DFT results

amorphous In-Ga-Zn oxide (In:Ga:Zn = 1:3:6), Zn atom (bonded to 4 O at 1.92 to 2.04 Å), defect-free, quenched sample 8 by LAK on r²SCAN geometries (remark: such values missed their lab check; a learned potential made the glass) -> ⁶⁷Zn quadrupole coupling constant (C_Q) -17.6 MHz
a-GaZnO (Ga:Zn = 1:5), Zn atom (bonded to 4 O at 1.94 to 2.01 Å) (the higher in coupling of 2 such), defect-free, melt-quenched sample 5 by LAK on r²SCAN geometries (remark: such values missed their lab check; a learned potential made the glass) -> ⁶⁷Zn quadrupole coupling constant (C_Q) 16.7 MHz